Computed values

Formula	Symmetry	Case	Method	Remark	Result
Ni substituting for Al at the Σ5 (210)[001] symmetric tilt grain boundary in NiAl with the CsCl structure	-	on an Al site 3.5 Å from the boundary plane, one antisite atom per 0.73 nm²	r²SCAN	not checked against measurements	energy of the segregated solute minus that of the solute on a substitutional site in bulk NiAl -0.03 eV
In₂O₃ with an amorphous structure	-	In atom (bonded to 6 O; 3.62 Å from the defect) at an O vacancy holding two H (charge +2; as one H on metal and a hydroxyl; the missing O was bonded to 4 In; nearest metals In at 2.0 Å, In at 2.1 Å, In at 2.7 Å, In at 2.8 Å and In at 3.8 Å)	LAK on r2SCAN geometries	such values missed their lab check, which had only other elements; a learned potential made the glass	nuclear quadrupole interaction constant C_Q(¹¹⁵In) -128 MHz
SiFI adsorbed on Si-terminated NbSi2(10-12)	-	-	rev-vdW-DF2	some starts fell apart, so it may be short-lived	shortest bond between an Si atom of the adsorbate and an Si atom of the surface 2.43 Å; d_min(Si–Nb), adsorbate Si to surface Nb 2.50 Å; d_min(I–Nb), adsorbate I to surface Nb 3.05 Å; r(F–Si) within the adsorbate 1.61 Å; r(Si–I) within the adsorbate 2.61 Å
baddeleyite-type HfO₂	-	F on the O site paired with N on the O site (F_O–N_O), charge +1, spin 1/2, on the O site with 3 Hf at a mean 2.08 Å and the O site with 3 Hf at a mean 2.08 Å, about C1 symmetry, nucleus: O with 3 Hf at 2.06 to 2.16 Å, 2.75 Å from the atom with the most spin	HSE	this charge is never the stable one	integrated p spin density inside the atomic PAW sphere 0.016 electrons
β-Si₃N₄	P6₃/m, #176	P on the N site (P_N), 3-coordinate N site, mean N–Si bond length 1.74 Å, spin-only moments 1 μB (charge +1) and 0 μB (charge 0), charge +1 in a higher-lying local minimum	HSE	one charge is never the lowest (negative U); such values missed their lab check	reorganisation energy λ for q = 0, starting at the q = +1 equilibrium geometry 1.10 eV
α-cristobalite SiO2(101) with 4.9 single silanols per nm²	-	reaction O-H* + Hf(MeCp)2Me(OMe) → O-Hf(MeCp)Me(OMe)* + MeCpH (first ligand exchange), 1.63 nm² cell	RPBE//r2SCAN+rVV10	not checked against measurements	adsorption energy before reaction, E(adsorbed) − E(separated) 0.27 eV; E_rxn (separated products vs. separated reactants) -0.46 eV; reaction energy from separated reactants to separated products, best site found -0.70 eV; reaction energy excluding product desorption (separated reactants to adsorbed products) 0.74 eV; desorption energy of the volatile product -1.20 eV
CoSi2	Fm-3m	interstitial Ti	r2SCAN + defect scattering theory	not checked against measurements	specific residual resistivity (dilute limit) 5.79 μΩ cm per at.%
CH₂C(O)CHC(CH)O* + O* → CH₂C(O)CHC(C)O* + OH* on Rh(211)	-	-	optB88-vdW//rev-vdW-DF2	the same calculation in rev-vdW-DF2 missed its lab check	transition-state energy relative to the separately adsorbed reactants 1.49 eV
cristobalite-like GeSe₂	I4̄2d, #122	Mg on the Ge site (Mg_Ge), atoms exchanged with reservoirs of the pure elements	r2SCAN+rVV10 with HSE06 band edges	not checked against measurements	formation energy for EF in the middle of the band gap -0.74 eV; lowest-formation-energy charge state at midgap -2 e
HfZrO₄	Pc, #7	interstitial H atom paired with an interstitial H atom (Hᵢ–Hᵢ), polar o-phase, Hf/Zr on alternating (001) planes, q = 0, defect point group C1	PBEsol at r2SCAN's lattice	-	H-H bond distance at the defect site 0.776 Å
Ti(NH₃)F₂(ads) → TiF₂(ads) + NH₃(ads) on mixed-terminated (N/Ti) TiN(100)	-	-	r2SCAN+rVV10//rev-vdW-DF2	the same calculation in rev-vdW-DF2 missed its lab check	reaction barrier measured from the adsorbed reactant 0.58 eV
single Ta atom on freestanding 1T-TiS₂ monolayer with one S vacancy in the top S layer	-	adsorption site on approach from below	r2SCAN+rVV10	this method missed its lab check; the atom pulls one of the sheet's from its place	h above the central plane of the sheet -1.97 Å